Computed values

[r²SCAN+rVV10] dehydrated amorphous SiO₂ surface exposing strained silicon atoms and bearing 1.4 free OH groups per square nanometer, surface O atom (bonded to 2 Si, and to Mg of the adsorbate; 0.5 Å below the adsorbate-free surface's top heavy atom) beside intact adsorbed MgCp2, coverage 0.69 per nm² (remark: one small patch, and a learned potential made the glass; the surface is metastable, as it has a lower form; partly dissociated, with a bond stretched by over 18%; at best metastable, as a reacted form is lower): length of the shortest oxygen–silicon bond = 1.64 Å, maximum O–Si bond length = 1.99 Å, O–Mg(ads) bond length = 1.97 Å